1. WTiInN2 (space group Amm2): DFT (r2SCAN) volume 13.9 Å³/atom
2. Fe3CrAs3 (space group C2/m): r²SCAN+rVV10 volume 15.0 Å³/atom